DFT results

Be4CsP3 (space group P4/mmm, No. 123), +2% axial strain along [100] at fixed cross-section / MACE-MPA-0 (machine-learned potential) / energy relative to the unstrained structure: 2.953 meV/atom / σ (uniaxial, tension positive): 2.678 GPa